triclinic La4Zr3O12 (P-1) by PBE → formation enthalpy -3.5 eV/atom
FeTa3O6 (P63/mcm) by PBE → formation enthalpy -2.1 eV/atom
cubic CsRbMg2F6 (Fm-3m) by r²SCAN → formation enthalpy -3.5 eV/atom
trigonal TlBaBiSnTe5 (P3m1) by r2SCAN+rVV10 → formation enthalpy -0.6 eV/atom
rhombohedral Sr2PbV2O8 (R3m) by r²SCAN → formation enthalpy -2.8 eV/atom
orthorhombic FeCl2F (Fddd) by r2SCAN+U → formation enthalpy -1.5 eV/atom
monoclinic KAgPdBr6 (P21) by r2SCAN+rVV10 → formation enthalpy -0.7 eV/atom
orthorhombic Ba2TaIrSe6 (Pnnm) by PBEsol → formation enthalpy -1.2 eV/atom